{"compound": "amorphous In-Ga-O with In:Ga = 3:1", "system": "metal with a share of the trapped electrons at an O vacancy (charge 0)", "method": "LAK on r²SCAN geometries", "remark": "such values missed their lab check, which had only other elements; a learned potential made the glass; some sites may ionize in a larger cell; some sites aren't minima in HSE06; some sites include a lasting rearrangement of the glass", "average magnitude of C_Q = e²qQ/h for ¹¹⁵In over the 5 sites with In–O coordination number 5 [MHz]": 195}